DFT-r2SCAN run on alumina (Al2O3) (C2/c), (010) surface finished: E_vac − E_VBM = 7.67 eV
DFT-r2SCAN run on InGaSb2 (I-42d), (110) surface finished: E_vac − E_VBM = 4.73 eV
DFT-r2SCAN run on BeAl2SiN4 (Pc), (010) surface finished: E_vac − E_VBM = 5.75 eV
DFT-r2SCAN run on calcium orthovanadate (Ca3V2O8) (C2/m), (20-1) surface finished: E_vac − E_VBM = 5.51 eV